Nb₆Co₂BiSb [Pm]
functional: PET-OMat-S (machine-learned potential)
G_VRH: 51.27 GPa
polycrystalline Young's modulus (Hill): 136.6 GPa
maximum phonon frequency at Γ (simulation cell): 336.7 1/cm
Nb₃CoBi–Nb₃CoSb mixing energy (P21/m endmembers as reference): 3.073 meV atom⁻¹
ν (Hill average): 0.333
aggregate compressional wave velocity VP: 4.752 km/s